With PBEsol+D3(BJ), we obtain for the cadmium mercury sulfide Cd₄HgS₅ [#160] a direction-averaged hole mass m_h (harmonic mean) of 0.240 m₀.

With PET-MAD-S 1.6+D3(BJ) (machine-learned potential), we obtain for MgZn4S4Se [R3m] an elastic stiffness coefficient c44 of 22.35 GPa.